{"formula": "FeGe₂Mn₃", "sg": "Ibam, No. 72", "xc": "r2SCAN meta-GGA", "formation energy [eV per atom]": -0.16}
{"formula": "Cs₂HfLiNaO₄", "sg": "P1̄, No. 2", "xc": "HSE06 hybrid DFT", "net magnetic moment [μB per atom]": 0.00}
{"formula": "alpha-GeTe", "sg": "R3m", "xc": "Boltzmann equation in r²SCAN+rVV10", "share of the lattice thermal conductivity that is tunnelling between modes at 300 K by the Boltzmann equation in r2SCAN [%]": 1.92, "ratio of the best direction's lattice thermal conductivity to the worst's at 300 K by the Boltzmann equation in r2SCAN": 1.66, "lattice thermal conductivity in its worst direction at 300 K by the Boltzmann equation in r2SCAN [W/(m K)]": 2.77, "mean width of the phonons, as a share of their frequency, at 300 K by the Boltzmann equation in r2SCAN [%]": 1.54, "mean lattice thermal conductivity in r2SCAN with dispersion forces at 300 K [W/(m K)]": 3.99, "experiment": "thermal conductivity 4.4 W/(m K)"}
{"formula": "Ba₃O₆Te(1 1 1̄) surface", "sg": "P2₁/c, No. 14", "xc": "r2SCAN meta-GGA", "ionization potential [eV]": 3.44}
{"formula": "zinc-blende CdSe", "sg": "F4̄3m, No. 216", "case": "temperature: 300, grain: 50", "xc": "Boltzmann equation in r²SCAN", "mean lattice thermal conductivity at 300 K by the Boltzmann equation in r2SCAN [W/(m K)]": 8.18, "lattice thermal conductivity in its worst direction at 300 K by the Boltzmann equation in r2SCAN [W/(m K)]": 8.18, "ratio of the best direction's lattice thermal conductivity to the worst's at 300 K by the Boltzmann equation in r2SCAN": 1.00, "mean width of the phonons, as a share of their frequency, at 300 K by the Boltzmann equation in r2SCAN [%]": 2.77, "share of the lattice thermal conductivity that is tunnelling between modes at 300 K by the Boltzmann equation in r2SCAN [%]": 1.78, "mean lattice thermal conductivity in r2SCAN at 300 K in grains of 50 nm [W/(m K)]": 2.5, "experiment": "CdSe (hexagonal, P63mc): thermal conductivity 0.09 W/(cm K)"}
{"formula": "Hf2TiO3", "sg": "P-62m", "xc": "r2SCAN meta-GGA", "density [g/cm³]": 10.71, "cohesive energy [eV/atom]": 7.10, "states at Fermi level [per eV per atom]": 0.022}
{"formula": "LiSc7B8O4", "sg": "P-3m1", "xc": "r2SCAN meta-GGA", "volume [Å³ per atom]": 10.3}
{"formula": "Re₃TiW₆", "sg": "P4/mmm, No. 123", "case": "pair: Re W", "xc": "a learned potential, in random cells that it relaxed and DFT didn't", "ordering energy by a learned potential, in cells that it relaxed and DFT didn't [meV per atom]": 72}